DFT results

When aqueous-phase silicon–oxygen bond scission by HF2⁻ in silicon oxynitride modeled as the Si(NH2)2(OH)-OSiH3 cluster (explicit solvation by 3 further H2O, 1 mol dm⁻³ etchant, associative mechanism as an alternative to the lowest route found) is calculated with r²SCAN-D4/SMD//B3LYP-D4 (remark: this method missed its lab check), the Gibbs energy of activation at 25 °C taken as the largest increase from the reactants or any preceding minimum is 79.0 kJ/mol.
We ran LC-ωPBE-D3(BJ)/SMD//B3LYP-D4 on the aqueous cleavage of the Si-F bond of Si(OSiH3)(OH)2-F (a cluster model of fluorinated SiO2) by OH⁻ (associative pathway, 3 additional explicit waters, etchant concentration 1 mol/L) (remark: this method missed its lab check) and found that its Gibbs energy of activation at 25 °C taken as the largest increase from the reactants or any preceding minimum is 50.1 kJ/mol and its log10 of the Eyring rate constant per bond (s⁻¹) at 25 °C and 1 M etchant is 4.0.
When the aqueous cleavage of the Si-O bond of Si(OSi(OH)3)F2-OSi(OH)3 (a cluster model of SiO2) by HF (associative pathway, 3 additional explicit waters, etchant concentration 1 mol/L) is calculated with ωB97M-V/C-PCM//B3LYP-D4 (remark: this method missed its lab check), the Gibbs energy of activation at 25 °C taken as the largest increase from the reactants or any preceding minimum is 41.6 kJ/mol and the log10 of the Eyring rate constant per bond (s⁻¹) at 25 °C and 1 M etchant is 5.5.
We ran PBE0-D3(BJ)/SMD//B3LYP-D4 on OH⁻ attack on SiH(GeH3)2–H (molecular model of SiGe) in water with rupture of the Si–H bond (associative pathway, 3 additional explicit waters, etchant concentration 1 mol/L) (remark: this method missed its lab check) and found that its Gibbs energy of activation at 25 °C taken as the largest increase from the reactants or any preceding minimum is 70.4 kJ/mol and its log10 of the Eyring rate constant per bond (s⁻¹) at 25 °C and 1 M etchant is 0.5.
When the aqueous cleavage of the Si-O bond of SiF2-O in the ring SiF2O(SiH2O) (a cluster model of strained SiO2) by HF (3 further explicit waters, etchant at 1 mol/L, associative path) is calculated with ωB97M-V/C-PCM//B3LYP-D4 (remark: this method missed its lab check; rough, as its top isn't a saddle), the Gibbs energy of activation at 25 °C taken as the largest increase from the reactants or any preceding minimum is 35.5 kJ/mol and the log10 of the Eyring rate constant per bond (s⁻¹) at 25 °C and 1 M etchant is 6.6.
When silicon–carbon bond cleavage by HF under aqueous conditions for SiC or SiCO modeled as the cluster Si(OH)3-CH2SiH3 (dissociative mechanism, 3 additional explicit waters, etchant concentration 1 mol/L) is calculated with ωB97M-V/C-PCM//B3LYP-D4 (remark: this method missed its lab check), the Gibbs energy of activation at 25 °C taken as the largest increase from the reactants or any preceding minimum is 162.3 kJ/mol and the log10 of the Eyring rate constant per bond (s⁻¹) at 25 °C and 1 M etchant is -15.6.
When the aqueous cleavage of the Hf-N bond of Hf(NH2)3-NHHf(NH2)3 (a cluster model of a nitrogen-rich nitride of Hf) by HCl (3 further explicit waters, etchant at 1 mol/L, its parts already together, a path on which the metal first binds the new group) is calculated with r²SCAN-D4/SMD//B3LYP-D4 (remark: this method missed its lab check; rough, as its top isn't a saddle; the metal has fewer neighbors than in many solids, so may react far more easily than its film; the metal may hold too few waters; ωB97M-V's barriers on metals are below measured ones; forms with a further bridge, which can be much lower, were left out), the Gibbs energy of activation at 25 °C taken as the largest increase from the reactants or any preceding minimum is 49.6 kJ/mol and the decadic logarithm of the Eyring–Polanyi rate per bond in s⁻¹ at 25 °C with the pre-formed etchant complex at 1 mol dm⁻³ is 4.1.
We ran r²SCAN-D4/SMD//B3LYP-D4 on the aqueous cleavage of the Si-O bond of Si-OH at a corner of the cube Si8O12, whose other corners bear H (a cluster model of SiO2) by HF with H3O⁺ (associative mechanism, not the lowest pathway located, 3 additional explicit waters, preformed etchant complex at 1 mol/L) (remark: this method missed its lab check) and found that its Gibbs energy of activation at 25 °C taken as the largest increase from the reactants or any preceding minimum is 84.1 kJ/mol.
We ran ωB97M-V/C-PCM//B3LYP-D4 on the aqueous oxidation of the Ge-Si bond of Ge(SiH3)(OH)2-SiH3 (a cluster model of SiGe) by peracetic acid (3 further explicit waters, etchant at 1 mol/L, an alternative to the lowest path found, multistep oxidation) (remark: this method missed its lab check; ωB97M-V's barriers for Ge and SiGe are far above those from measured etch rates) and found that its Gibbs energy of activation at 25 °C taken as the largest increase from the reactants or any preceding minimum is 79.2 kJ/mol.
When the oxidation of the Si–Ge bond in the SiGe cluster model SiH(GeH3)(SiH3)-GeH3 by HO2⁻ in water (1 M etchant, +3 explicit H2O, multi-step oxidation) is calculated with ωB97M-V/C-PCM//B3LYP-D4 (remark: this method missed its lab check; ωB97M-V's barriers for Ge and SiGe are far above those from measured etch rates), the Gibbs energy of activation at 25 °C taken as the largest increase from the reactants or any preceding minimum is 44.7 kJ/mol and the log10 of the Eyring rate constant per bond (s⁻¹) at 25 °C and 1 M etchant is 5.0.
When the attack of H3PO4(aq) that breaks the Si–N bond of Si(NH2)2F-N(SiH3)2 (a cluster representing silicon nitride) (associative pathway, 3 additional explicit waters, etchant concentration 1 mol/L) is calculated with PBE0-D3(BJ)/SMD//B3LYP-D4 (remark: this method missed its lab check; probably overstates the barrier, as another protonated group would leave first; ωB97M-V's Si-N barriers are far below those from measured etch rates), the Gibbs energy of activation at 25 °C taken as the largest increase from the reactants or any preceding minimum is 41.0 kJ/mol and the log10 of the Eyring rate constant per bond (s⁻¹) at 25 °C and 1 M etchant is 5.6.
When the aqueous cleavage of the In-P bond of In(OH)2(H2O)-PH2 (a cluster model of InP) by water (1 further explicit water, in pure water, hydrolysis) is calculated with r²SCAN-D4/SMD//B3LYP-D4 (remark: this method missed its lab check; the metal has fewer neighbors than in many solids, so may react far more easily than its film; the metal may hold too few waters; ωB97M-V's barriers on metals are below measured ones), the Gibbs energy of activation at 25 °C taken as the largest increase from the reactants or any preceding minimum is 79.2 kJ/mol and the common logarithm of the transition-state theory (TST) rate per bond per second in pure water at 25 °C is -1.1.